Computed values

We ran r2SCAN+rVV10 on SiCl2 [Cmcm] and found that its computed band gap is 2.14 eV. When ReW2Si6 [C2/m] is calculated with r²SCAN, the incompressibility is 237 GPa.